Computed values

DFT-PBE gives strontium hexafluorozirconate (Fm-3m, No. 225) a formation energy of -3.86 eV/atom.
DFT-r2SCAN gives Ba3Nb2Tc2O12 (Amm2, No. 38) a formation energy of -2.72 eV/atom.
revPBE+D3 gives (C2H8N)2(Br2)Br2 (Pbam, No. 55) a formation energy of -0.26 eV/atom.
DFT-r2SCAN predicts that LiMnVO4 (Cmcm, No. 63) has a formation energy of -2.44 eV/atom.